Calculated properties

Compound & Space group & Functional & Remark & Highest-frequency Γ mode without LO–TO splitting [1/cm] \\
\hline
ZrPd & P4/nmm & PET-MAD-S 1.6 (machine-learned potential) & without LO-TO splitting & 172 \\